Calculated properties

We ran r²SCAN+rVV10 on amorphous Ta-Si-O (cation ratio Ta:Si = 67:33) (remark: a learned potential made the glass) and found that its average Born effective charge of O is -2.21 e, its average Born effective charge of Si is 3.94 e and its average Born effective charge of Ta is 5.76 e.
We ran r²SCAN+rVV10 on amorphous Hf₂₃.₁Si₁₄.₁O₃₉.₆N₂₃.₂ (remark: a learned potential made the glass; this method failed its lab check; its conductivities tend to be low) and found that its kAF (T = 100 K) is 0.329 W m-1 K-1, its kAF (T = 150 K) is 0.451 W m-1 K-1, its kAF (T = 200 K) is 0.547 W m-1 K-1, its kAF (T = 250 K) is 0.620 W m-1 K-1, its kAF (T = 400 K) is 0.751 W m-1 K-1 and its kAF (T = 500 K) is 0.796 W m-1 K-1.